At the r²SCAN level, Sc2AlB2 (space group P-6m2) shows a volume per atom of 14.3 Å^3/atom.